LDA predicts that the (110) surface of La3Ni2Si3 in Cmcm (7.6 Å film) has a density of states within about 0.2 eV of the Fermi energy of 0.865 states/eV per atom. HISS predicts that tetragonal chromium monoboride in I41/amd, #141 has a density of states within about 0.2 eV of the Fermi energy of 0.377 states/eV per atom.